Formula, Space group, System, Theory, Remark, Result
PtSeTe, P3m1, "neutral Pt antisite on the Te site (PtTe), 27-atom cell", PBEsol, -, density of states within about 0.4 eV of the Fermi level 0.316 states/eV per atom
Al3PSb2, Cm, "Zn at the Al position (ZnAl) (next to 2 P and 2 Sb), 1 in 15", r2SCAN, doubtful: it includes the strain energy of another functional's geometry, substitution energy 0.83 eV